First-principles data

## ZrRhAl2 (#63)
PET-OMat-S (machine-learned potential) results
bulk elastic modulus: 130 GPa

## InAl4P3As2 (#119)
r2SCAN results
remark: without LO-TO splitting
highest phonon wavenumber at q = 0 (without LO–TO splitting): 451 1/cm

## Ag4Al3 (Immm), -1% biaxial strain in the (001) plane
r2SCAN+SOC results
DOS within ~0.2 eV of E_F: 0.231 states/eV per atom

## Zr3Au2In (#123)
OFR2 results
DOS within ~0.2 eV of E_F: 0.871 states/eV per atom